Calculated properties

compound, case, theory, remark, core-level Si 2p binding-energy shift (relative to the mean line inside the 4H-SiC without the defect) [eV], initial-state part of the Si 2p shift (relative to the mean line inside the 4H-SiC without the defect) [eV], final-state (screening) part of the Si 2p shift (relative to the mean line inside the 4H-SiC without the defect) [eV]
4H-SiC(11-20) surface covered with nitrided SiO2, Si atom (bonded to 4 O at 1.60 to 1.64 Å; 6.0 Å from the defect's centre; 3.5 Å into the amorphous SiO2 from the interface) at interstitial H (charge +1; 0.1 Å into the amorphous SiO2 from the interface) in a stack, PBEsol ΔSCF on HSE06 geometries, atoms' shifts narrowly missed their lab check; one small model of the interface; the frozen core made Si's shifts 12% too large in test molecules; includes this model's interface dipole, 3.06, 1.53, 1.53